non-crystalline Ga2O3, Ga atom (bonded to 4 O at 1.85 to 1.87 Å), quenched, defect-free, sample ID 1; LAK on r2SCAN geometries (remark: such values missed their lab check; a learned potential made the glass; the sign means little, as η is near 1); ⁷¹Ga QCC (C_Q) 19.7 MHz
InGaZnO4 (amorphous, quench rate = 270 K/ps), Ga atom (bonded to 4 O; 3.97 Å from the defect) (the lower in coupling of 2 such) at interstitial H (charge -1; as H on metal; nearest metals Zn at 1.6 Å, In at 1.8 Å, Ga at 2.5 Å, Zn at 3.0 Å and In at 3.2 Å); r2SCAN meta-GGA (remark: such values missed their lab check; a learned potential made the glass; usually not the lowest form at this charge); ⁷¹Ga QCC (C_Q) -16.9 MHz; asymmetry parameter η of the electric field gradient tensor 0.61
a-InGaO (In:Ga = 1:1), Ga atom (bonded to 4 O; 3.34 Å from the defect) at interstitial H (charge -1; as a hydroxyl; nearest metals In at 2.6 Å, In at 2.7 Å, Ga at 2.8 Å, In at 2.8 Å and In at 3.0 Å); r2SCAN meta-GGA (remark: such values missed their lab check; a learned potential made the glass; the structure isn't a minimum in HSE06; metals trap two of the electrons, and in HSE06 such forms are almost never as stable as charge +1; includes a lasting rearrangement of the glass; the sign means little, as η is near 1); ⁷¹Ga QCC (C_Q) -15.5 MHz; asymmetry parameter η of the electric field gradient tensor 0.93
amorphous InGaZnO_x (In/Ga/Zn molar ratio 2/2/1), Ga atom (bonded to 4 O; 3.26 Å from the defect) at interstitial H (charge +1; as a hydroxyl; nearest metals Ga at 2.3 Å, Ga at 2.5 Å, Ga at 2.5 Å, In at 2.6 Å and Zn at 3.0 Å); LAK on r2SCAN geometries (remark: such values missed their lab check; a learned potential made the glass); ⁷¹Ga QCC (C_Q) 26.1 MHz
amorphous InGaZnO_x (In/Ga/Zn molar ratio 1/3/2), Ga atom (bonded to 4 O; 2.64 Å from the defect) at an O vacancy holding two H (charge 0; as two H on metals; the missing O was bonded to 2 Ga and 1 Zn; nearest metals Ga at 1.7 Å, Zn at 2.0 Å, Ga at 2.0 Å, Ga at 3.1 Å and In at 3.4 Å); HSE06 on r2SCAN geometries (remark: such values missed their lab check; a learned potential made the glass); ⁷¹Ga QCC (C_Q) 26.0 MHz
a-InGaO (In:Ga = 1:2), Ga atom (neighbours O at 1.81, 1.84, 1.87 and 1.87 Å; nearest metal Ga at 3.10 Å; 3.6 Å from the defect) at an O vacancy (charge +2; the missing O was bonded to 1 In and 2 Ga; nearest metals Ga at 1.8 Å, Ga at 2.2 Å, In at 2.7 Å, Ga at 3.5 Å and Ga at 3.5 Å); LAK on r2SCAN geometries (remark: such values missed their lab check; a learned potential made the glass; includes a lasting rearrangement of the glass); ⁷¹Ga QCC (C_Q) -11.0 MHz; asymmetry parameter η of the electric field gradient tensor 0.42
amorphous InGaZnO_x (In/Ga/Zn molar ratio 1/2/1), Ga atom (bonded to 5 O at 1.84 to 2.14 Å), quenched, defect-free, sample ID 1; LAK on r2SCAN geometries (remark: such values missed their lab check; a learned potential made the glass); ⁷¹Ga QCC (C_Q) 15.3 MHz
amorphous InGaZnO_x (In/Ga/Zn molar ratio 3/1/1), Ga atom (bonded to 4 O; 1.92 Å from the defect) at an O vacancy (charge +2; the missing O was bonded to 2 In and 1 Ga; nearest metals Ga at 1.9 Å, In at 2.2 Å, In at 2.2 Å, In at 3.4 Å and In at 3.8 Å); r2SCAN meta-GGA (remark: such values missed their lab check; a learned potential made the glass; includes a lasting rearrangement of the glass; the sign means little, as η is near 1); ⁷¹Ga QCC (C_Q) 16.8 MHz; asymmetry parameter η of the electric field gradient tensor 0.93
a-InGaO (In:Ga = 1:5), Ga atom (bonded to 5 O; 2.85 Å from the defect) at an O vacancy holding two H (charge 0; as two H on metals; the missing O was bonded to 3 Ga; nearest metals Ga at 2.0 Å, Ga at 2.0 Å, Ga at 2.5 Å, Ga at 3.2 Å and Ga at 3.6 Å); LAK on r2SCAN geometries (remark: such values missed their lab check; a learned potential made the glass; the sign means little, as η is near 1); ⁷¹Ga QCC (C_Q) 17.7 MHz
amorphous InGaZnO_x (In/Ga/Zn molar ratio 2/1/1), Ga atom (bonded to 5 O at 1.88 to 2.19 Å), quenched, defect-free, sample ID 5; r2SCAN with semicore states (remark: such values missed their lab check; a learned potential made the glass); ⁷¹Ga QCC (C_Q) 11.6 MHz